Calculated properties

Formula	Symmetry	Method	Result
CaRhCuGe2	I-4m2	DFT-r2SCAN	zz component of the Cu electric-field-gradient tensor in its principal axis system 1.99 ×10²¹ V/m²; EFG asymmetry parameter η at the Cu site 0.00; magnitude of e²qQ/h at the Cu site 10.6 MHz; highest NQR transition frequency for Cu 5.29 MHz; zz component of the Ge electric-field-gradient tensor in its principal axis system -5.81 ×10²¹ V/m²; EFG asymmetry parameter η at the Ge site 0.99
Au4Ag5Ca2	Fmmm	DFT-r2SCAN	zz component of the Ca electric-field-gradient tensor in its principal axis system 3.40 ×10²¹ V/m²; EFG asymmetry parameter η at the Ca site 0.17; magnitude of e²qQ/h at the Ca site 3.35 MHz; highest NQR transition frequency for Ca 0.716 MHz
Ni7GeSi2	I4/mmm	DFT-r2SCAN	zz component of the Ge electric-field-gradient tensor in its principal axis system -2.20 ×10²¹ V/m²; EFG asymmetry parameter η at the Ge site 0.00; magnitude of e²qQ/h at the Ge site 10.4 MHz; highest NQR transition frequency for Ge 1.74 MHz; zz component of the Si electric-field-gradient tensor in its principal axis system 0.00 ×10²¹ V/m²
CuPbCs2F6	I4/mmm	r2SCAN+U	zz component of the Cs electric-field-gradient tensor in its principal axis system 2.74 ×10²¹ V/m²; EFG asymmetry parameter η at the Cs site 0.00; magnitude of e²qQ/h at the Cs site 0.227 MHz; highest NQR transition frequency for Cs 0.049 MHz; zz component of the Pb electric-field-gradient tensor in its principal axis system -16.3 ×10²¹ V/m²; EFG asymmetry parameter η at the Pb site 0.02
Ca5Pd6Si6	Im-3m	DFT-r2SCAN	zz component of the Pd electric-field-gradient tensor in its principal axis system -7.65 ×10²¹ V/m²; EFG asymmetry parameter η at the Pd site 0.00; magnitude of e²qQ/h at the Pd site 122 MHz; highest NQR transition frequency for Pd 36.6 MHz; zz component of the Si electric-field-gradient tensor in its principal axis system -1.34 ×10²¹ V/m²; EFG asymmetry parameter η at the Si site 0.00
TaHf2Se6	C2/m	r2SCAN+rVV10	zz component of the Hf electric-field-gradient tensor in its principal axis system -8.54 ×10²¹ V/m²; EFG asymmetry parameter η at the Hf site 0.33; magnitude of e²qQ/h at the Hf site 696 MHz; highest NQR transition frequency for Hf 147 MHz; zz component of the Ta electric-field-gradient tensor in its principal axis system -14.2 ×10²¹ V/m²; EFG asymmetry parameter η at the Ta site 0.58
Cs3TeO4Cl	P-43m	r2SCAN+rVV10	zz component of the O electric-field-gradient tensor in its principal axis system 14.6 ×10²¹ V/m²; EFG asymmetry parameter η at the O site 0.00; magnitude of e²qQ/h at the O site 9.06 MHz; highest NQR transition frequency for O 2.72 MHz
HfCoLa2O6	P21/c	r2SCAN+U	zz component of the La electric-field-gradient tensor in its principal axis system -12.2 ×10²¹ V/m²; EFG asymmetry parameter η at the La site 0.18; magnitude of e²qQ/h at the La site 60.7 MHz; highest NQR transition frequency for La 13.0 MHz; zz component of the Co electric-field-gradient tensor in its principal axis system 9.94 ×10²¹ V/m²; EFG asymmetry parameter η at the Co site 0.44
ScTlRb2F6	R-3	DFT-r2SCAN	zz component of the Rb electric-field-gradient tensor in its principal axis system 2.59 ×10²¹ V/m²; EFG asymmetry parameter η at the Rb site 0.00; magnitude of e²qQ/h at the Rb site 8.37 MHz; highest NQR transition frequency for Rb 4.19 MHz; zz component of the Tl electric-field-gradient tensor in its principal axis system 5.38 ×10²¹ V/m²; EFG asymmetry parameter η at the Tl site 0.00
SrZn6Ga2	P4/mmm	DFT-r2SCAN	zz component of the Sr electric-field-gradient tensor in its principal axis system 1.77 ×10²¹ V/m²; EFG asymmetry parameter η at the Sr site 0.00; magnitude of e²qQ/h at the Sr site 13.1 MHz; highest NQR transition frequency for Sr 2.18 MHz; zz component of the Ga electric-field-gradient tensor in its principal axis system 4.38 ×10²¹ V/m²; EFG asymmetry parameter η at the Ga site 0.00
MgVPd14	P4/mmm	DFT-r2SCAN	zz component of the Mg electric-field-gradient tensor in its principal axis system -0.06 ×10²¹ V/m²; EFG asymmetry parameter η at the Mg site 0.00; magnitude of e²qQ/h at the Mg site 0.298 MHz; highest NQR transition frequency for Mg 0.089 MHz; zz component of the V electric-field-gradient tensor in its principal axis system -1.20 ×10²¹ V/m²; EFG asymmetry parameter η at the V site 0.00
Zn2Au3Pd4	C2/m	DFT-r2SCAN	zz component of the Zn electric-field-gradient tensor in its principal axis system 1.50 ×10²¹ V/m²; EFG asymmetry parameter η at the Zn site 0.10; magnitude of e²qQ/h at the Zn site 4.42 MHz; highest NQR transition frequency for Zn 1.32 MHz
CuRuLa2	Amm2	DFT-r2SCAN	zz component of the Ru electric-field-gradient tensor in its principal axis system -4.49 ×10²¹ V/m²; EFG asymmetry parameter η at the Ru site 0.33; magnitude of e²qQ/h at the Ru site 50.0 MHz; highest NQR transition frequency for Ru 14.7 MHz; zz component of the Cu electric-field-gradient tensor in its principal axis system 4.76 ×10²¹ V/m²; EFG asymmetry parameter η at the Cu site 0.76
Al8Fe4U	I4/mmm	DFT-r2SCAN	zz component of the Fe electric-field-gradient tensor in its principal axis system -3.46 ×10²¹ V/m²; EFG asymmetry parameter η at the Fe site 0.07
ordered Rh2ZnIn0.5Ga0.5	P4/mmm	DFT-r2SCAN	zz component of the Ga electric-field-gradient tensor in its principal axis system 0.03 ×10²¹ V/m²
Nb2AcLaO8	I-4	DFT-r2SCAN	zz component of the La electric-field-gradient tensor in its principal axis system -5.70 ×10²¹ V/m²; EFG asymmetry parameter η at the La site 0.00; magnitude of e²qQ/h at the La site 28.4 MHz; highest NQR transition frequency for La 6.09 MHz; zz component of the Ac electric-field-gradient tensor in its principal axis system -14.2 ×10²¹ V/m²; EFG asymmetry parameter η at the Ac site 0.00
RuCoSrP2	I-4m2	DFT-r2SCAN	zz component of the Sr electric-field-gradient tensor in its principal axis system -3.48 ×10²¹ V/m²; EFG asymmetry parameter η at the Sr site 0.00; magnitude of e²qQ/h at the Sr site 25.7 MHz; highest NQR transition frequency for Sr 4.28 MHz; zz component of the Co electric-field-gradient tensor in its principal axis system -1.46 ×10²¹ V/m²; EFG asymmetry parameter η at the Co site 0.00
CuRhNiSc	Pmmm	DFT-r2SCAN	zz component of the Sc electric-field-gradient tensor in its principal axis system 0.98 ×10²¹ V/m²; EFG asymmetry parameter η at the Sc site 0.09; magnitude of e²qQ/h at the Sc site 5.20 MHz; highest NQR transition frequency for Sc 1.11 MHz; zz component of the Ni electric-field-gradient tensor in its principal axis system -2.40 ×10²¹ V/m²; EFG asymmetry parameter η at the Ni site 0.14
CuHf2P	P21/m	DFT-r2SCAN	zz component of the Cu electric-field-gradient tensor in its principal axis system 3.68 ×10²¹ V/m²; EFG asymmetry parameter η at the Cu site 0.67; magnitude of e²qQ/h at the Cu site 19.6 MHz; highest NQR transition frequency for Cu 10.5 MHz; zz component of the P electric-field-gradient tensor in its principal axis system 1.40 ×10²¹ V/m²; EFG asymmetry parameter η at the P site 0.12
ZnLi3NaTeO6	C2	DFT-r2SCAN	zz component of the Na electric-field-gradient tensor in its principal axis system 0.36 ×10²¹ V/m²; EFG asymmetry parameter η at the Na site 0.85; magnitude of e²qQ/h at the Na site 0.893 MHz; highest NQR transition frequency for Na 0.497 MHz; zz component of the Zn electric-field-gradient tensor in its principal axis system 3.10 ×10²¹ V/m²; EFG asymmetry parameter η at the Zn site 0.88
LaLiS2	P21/c	DFT-r2SCAN	zz component of the Li electric-field-gradient tensor in its principal axis system 0.093 ×10²¹ V/m²; EFG asymmetry parameter η at the Li site 0.74; magnitude of e²qQ/h at the Li site 0.090 MHz; highest NQR transition frequency for Li 0.049 MHz; zz component of the La electric-field-gradient tensor in its principal axis system -4.15 ×10²¹ V/m²; EFG asymmetry parameter η at the La site 0.96
C7H8ClN3O4	Cc	r2SCAN+rVV10	zz component of the Cl electric-field-gradient tensor in its principal axis system 36.1 ×10²¹ V/m²; EFG asymmetry parameter η at the Cl site 0.02; magnitude of e²qQ/h at the Cl site 71.3 MHz; highest NQR transition frequency for Cl 35.7 MHz
V6GaAl5	Immm	DFT-r2SCAN	zz component of the Ga electric-field-gradient tensor in its principal axis system -7.20 ×10²¹ V/m²; EFG asymmetry parameter η at the Ga site 0.37; magnitude of e²qQ/h at the Ga site 29.8 MHz; highest NQR transition frequency for Ga 15.2 MHz
In4RhSc5	P4/mmm	DFT-r2SCAN	zz component of the Rh electric-field-gradient tensor in its principal axis system 2.89 ×10²¹ V/m²; EFG asymmetry parameter η at the Rh site 0.00
AlIn2Y2	P4/mbm	DFT-r2SCAN	zz component of the Al electric-field-gradient tensor in its principal axis system -0.22 ×10²¹ V/m²; EFG asymmetry parameter η at the Al site 0.00; magnitude of e²qQ/h at the Al site 0.773 MHz; highest NQR transition frequency for Al 0.232 MHz
MnCrLaC2	I-4m2	DFT-r2SCAN	zz component of the La electric-field-gradient tensor in its principal axis system -16.9 ×10²¹ V/m²; EFG asymmetry parameter η at the La site 0.00; magnitude of e²qQ/h at the La site 84.1 MHz; highest NQR transition frequency for La 18.0 MHz; zz component of the Cr electric-field-gradient tensor in its principal axis system 3.33 ×10²¹ V/m²; EFG asymmetry parameter η at the Cr site 0.00
Cs2PdBr4 (cesium tetrabromopalladate)	P4/mmm	r2SCAN+rVV10	zz component of the Cs electric-field-gradient tensor in its principal axis system 4.05 ×10²¹ V/m²; EFG asymmetry parameter η at the Cs site 0.89; magnitude of e²qQ/h at the Cs site 0.336 MHz; highest NQR transition frequency for Cs 0.066 MHz; zz component of the Br electric-field-gradient tensor in its principal axis system 37.5 ×10²¹ V/m²; EFG asymmetry parameter η at the Br site 0.20
FeTm2C4	Ibam	DFT-r2SCAN	zz component of the Fe electric-field-gradient tensor in its principal axis system -7.81 ×10²¹ V/m²; EFG asymmetry parameter η at the Fe site 0.41
Rh3Fr2Se4	Fmmm	r2SCAN+rVV10	zz component of the Fr electric-field-gradient tensor in its principal axis system -10.9 ×10²¹ V/m²; EFG asymmetry parameter η at the Fr site 0.35; zz component of the Se electric-field-gradient tensor in its principal axis system -8.18 ×10²¹ V/m²; EFG asymmetry parameter η at the Se site 0.05
Rh5FeNb2	Pbam	DFT-r2SCAN	zz component of the Nb electric-field-gradient tensor in its principal axis system -0.83 ×10²¹ V/m²; EFG asymmetry parameter η at the Nb site 0.64; magnitude of e²qQ/h at the Nb site 6.39 MHz; highest NQR transition frequency for Nb 1.03 MHz; zz component of the Fe electric-field-gradient tensor in its principal axis system 6.94 ×10²¹ V/m²; EFG asymmetry parameter η at the Fe site 0.27
C22H18N4O2	P-1	r2SCAN+rVV10	zz component of the O electric-field-gradient tensor in its principal axis system 14.8 ×10²¹ V/m²; EFG asymmetry parameter η at the O site 0.69; magnitude of e²qQ/h at the O site 9.14 MHz; highest NQR transition frequency for O 2.55 MHz
MgAg3Ga3	R-3	DFT-r2SCAN	zz component of the Ga electric-field-gradient tensor in its principal axis system -8.20 ×10²¹ V/m²; EFG asymmetry parameter η at the Ga site 0.47; magnitude of e²qQ/h at the Ga site 33.9 MHz; highest NQR transition frequency for Ga 17.6 MHz